Computed values

Compound  Case  Method  Remark  Surface stress f_xx (x along the 5.12 Å cell edge, tensile > 0) [N/m]  Surface stress component perpendicular to the 5.12 Å axis (positive in tension) [N/m]  Shear surface stress abs(f_12) (axis 1 along the 5.12 Å lattice vector) [N/m]
free-standing brookite TiO₂ nanosheet with (010) faces and 3 cation layers  Miller indices referred to a 9.2 × 5.4 × 5.1 Å cell, clean surface  r²SCAN+rVV10  not checked against measurements  0.59  -2.17  0.00
unsupported ultrathin film of alpha-phase Al₂O₃ (corundum, R3̄c) consisting of 6 cation layers parallel to (112̄0)  Miller indices referred to a 4.8 × 4.8 × 13.0 Å cell, 1 H₂O adsorbed per 36 Å² surface cell on each side  r²SCAN+rVV10  not checked against measurements  -1.51  1.59  0.59